DFT results

rhombohedral double perovskite Sr₂CrOsO₆
functional: r2SCAN+U
per-atom electron population of the occupied Cr(3d) states: 4.1
barycentre of the filled part of the Cr 3d band referenced to the valence band edge Ev: -3.40 eV
per-atom electron population of the occupied Os(5d) states: 5.3
barycentre of the filled part of the Os 5d band referenced to the valence band edge Ev: -4.90 eV
per-atom electron population of the occupied O(2p) states: 5.1
barycentre of the filled part of the O 2p band referenced to the valence band edge Ev: -4.09 eV

orthorhombic NbCuSi (Pnma, no. 62)
functional: r2SCAN
per-atom electron population of the occupied Nb(4d) states: 4.5
occupied Nb 4d band centre relative to EF: -2.71 eV
per-atom electron population of the occupied Cu(3d) states: 9.6
occupied Cu 3d band centre relative to EF: -4.22 eV
per-atom electron population of the occupied Si(3p) states: 3.1
occupied Si 3p band centre relative to EF: -4.13 eV

orthorhombic LaCoAl₄ (Cmcm, no. 63)
functional: r2SCAN
per-atom electron population of the occupied La(5d) states: 2.6
occupied La 5d band centre relative to EF: -2.31 eV
per-atom electron population of the occupied La(4f) states: 0.2
occupied La 4f band centre relative to EF: -1.47 eV
per-atom electron population of the occupied Co(3d) states: 8.1
occupied Co 3d band centre relative to EF: -1.52 eV

tetragonal CuSn₂ (I4/mcm, no. 140)
functional: r2SCAN
per-atom electron population of the occupied Cu(3d) states: 9.7
occupied Cu 3d band centre relative to EF: -3.46 eV
per-atom electron population of the occupied Sn(5s) states: 1.7
occupied Sn 5s band centre relative to EF: -6.80 eV
per-atom electron population of the occupied Sn(5p) states: 2.5
occupied Sn 5p band centre relative to EF: -3.72 eV

monoclinic Sc₂PdSn (P2₁/m, no. 11)
functional: r2SCAN
per-atom electron population of the occupied Sn(5p) states: 3.4
occupied Sn 5p band centre relative to EF: -2.62 eV

tetragonal Mg₂Ni₂PtZn₅ (P4/mbm, no. 127)
functional: r2SCAN
per-atom electron population of the occupied Ni(3d) states: 9.2
occupied Ni 3d band centre relative to EF: -1.86 eV
per-atom electron population of the occupied Pt(5d) states: 9.4
occupied Pt 5d band centre relative to EF: -3.52 eV
per-atom electron population of the occupied Zn(3d) states: 10
occupied Zn 3d band centre relative to EF: -7.68 eV

tetragonal Nb₈Fe₂PdSb₄ (I4̄2m, no. 121)
functional: r2SCAN
per-atom electron population of the occupied Nb(4d) states: 4.4
occupied Nb 4d band centre relative to EF: -2.32 eV
per-atom electron population of the occupied Fe(3d) states: 6.6
occupied Fe 3d band centre relative to EF: -2.91 eV
per-atom electron population of the occupied Pd(4d) states: 9.4
occupied Pd 4d band centre relative to EF: -3.60 eV

Y2RuIrZn (Imm2)
functional: r2SCAN
per-atom electron population of the occupied Zn(3d) states: 9.9
occupied Zn 3d band centre relative to EF: -7.10 eV

Bi2FeO(SeO3)2Cl3 (P21/m)
functional: r2SCAN+U+rVV10
per-atom electron population of the occupied Bi(6s) states: 1.9
barycentre of the filled part of the Bi 6s band referenced to the valence band edge Ev: -8.63 eV
per-atom electron population of the occupied Bi(6p) states: 1.3
barycentre of the filled part of the Bi 6p band referenced to the valence band edge Ev: -3.78 eV
per-atom electron population of the occupied Fe(3d) states: 5.6
barycentre of the filled part of the Fe 3d band referenced to the valence band edge Ev: -6.03 eV

monoclinic RbErP₂O₇ (P2₁/c, no. 14)
functional: r2SCAN
per-atom electron population of the occupied O(2p) states: 5.0
barycentre of the filled part of the O 2p band referenced to the valence band edge Ev: -2.53 eV

orthorhombic BaInAs (Pnma, no. 62)
functional: r2SCAN+rVV10
per-atom electron population of the occupied Ba(5p) states: 6.0
occupied Ba 5p band centre relative to EF: -14.16 eV
per-atom electron population of the occupied In(5s) states: 1.2
occupied In 5s band centre relative to EF: -6.33 eV
per-atom electron population of the occupied In(5p) states: 2.1
per-atom electron population of the occupied As(4s) states: 1.7

monoclinic Ca₄BiAsI₂ (P2/m, no. 10)
functional: r2SCAN+rVV10
per-atom electron population of the occupied As(4p) states: 5.0
barycentre of the filled part of the As 4p band referenced to the valence band edge Ev: -1.48 eV
per-atom electron population of the occupied I(5p) states: 5.7
barycentre of the filled part of the I 5p band referenced to the valence band edge Ev: -4.32 eV